## non-crystalline Ga-Zn oxide of metal composition Ga:Zn = 1:1, Zn atom (bonded to 4 O at 1.91 to 2.11 Å), defect-free, quenched sample 5
LAK on r2SCAN geometries results
remark: such values missed their lab check; a learned potential made the glass
quadrupole coupling C_Q of ⁶⁷Zn: 33.7 MHz

## non-crystalline Ga-Zn oxide of metal composition Ga:Zn = 1:5, Zn atom (bonded to 4 O; 1.55 Å from the defect) at an O vacancy (charge +2; the missing O was bonded to 4 Zn; nearest metals Zn at 1.6 Å, Zn at 1.9 Å, Zn at 2.2 Å, Zn at 2.5 Å and Zn at 3.1 Å)
LAK on r2SCAN geometries results
remark: such values missed their lab check; a learned potential made the glass; includes a lasting rearrangement of the glass
quadrupole coupling C_Q of ⁶⁷Zn: 37.6 MHz

## non-crystalline Ga-Zn oxide of metal composition Ga:Zn = 1:2, Zn atom (bonded to 4 O at 1.93 to 2.14 Å), defect-free, quenched sample 3
r2SCAN with semicore states results
remark: such values missed their lab check; a learned potential made the glass
quadrupole coupling C_Q of ⁶⁷Zn: 18.6 MHz

## non-crystalline In-Zn oxide of metal composition In:Zn = 1:2, Zn atom (bonded to 4 O; 2.73 Å from the defect) at an O vacancy (charge +2; the missing O was bonded to 2 In and 2 Zn; nearest metals In at 2.4 Å, Zn at 2.5 Å, Zn at 2.7 Å, In at 2.8 Å and Zn at 2.9 Å)
HSE06 on r2SCAN geometries results
remark: such values missed their lab check; a learned potential made the glass; includes a lasting rearrangement of the glass
quadrupole coupling C_Q of ⁶⁷Zn: 25.3 MHz